DFT results

compound; system; theory; remark; adsorption energy for molecular (undissociated) adsorption, negative if favorable [eV]
dried amorphous SiO2, with strained, exposed Si and 1.4 free OH per nm²; "HfCl4 adsorbed on a full inhibitor layer of aniline (bound by aniline → C6H6N* + H*; 1.4 per nm²), less one molecule per cell,, 1.45 nm² cell"; rev-vdW-DF2//r2SCAN+rVV10; "not checked against measurements; one patch of a glass that a learned potential made; the slab has a lower form"; -1.21